Compound, Space group, Case, Theory, Remark, Result
NiRb₃O₂, P4₂/mnm, -, r2SCAN, -, a 6.292 angstrom; cell length c 7.271 angstrom; calculated density 4.004 g/cm^3; mean distance to the closest neighbouring atom 2.297 angstrom; min. internuclear distance 1.755 angstrom
AgAuSc, I4mm, "(110) face, 7.4 Å thick layer", PBEsol, -, calculated band gap Eg 0.0 eV
Al3In2GaP4As2, Cm, -, MVS, -, direction-averaged hole mass mh (harmonic mean) 0.334 m_e
Sc₆N₅, C2/m, "(110) face, 13.6 Å thick layer", vdW-DF3-opt1, -, mean density of states in a window of roughly ±0.2 eV centred on EF 0.449 states/eV per atom
Rh₃Mn₂Ge, Cmmm, -, HSE06, doubtful: it includes the strain energy of another functional's geometry, ΔHf -0.7 eV/atom
GaCoFe, I4mm, "(100) face, 5.7 Å thick layer", HSE12s, doubtful: it includes the strain energy of another functional's geometry, surface energy γ 1.6 J/m^2
alpha-molybdic oxide, Pnma, "substitutional Fe on the Mo site (Fe_Mo), 25% Fe doping", PBEsol+DMFT, -, largest long-lived d-shell local moment in the paramagnetic state 1.547 μ_B; max. d-shell μ_inst 2.252 μ_B
SnHgCu₂S₂Te₂, C2, "substitutional Zn on the Cu site (Zn_Cu), site fraction 1/8", r2SCAN, -, mean density of states in a window of roughly ±0.4 eV centred on EF 0.216 states/eV per atom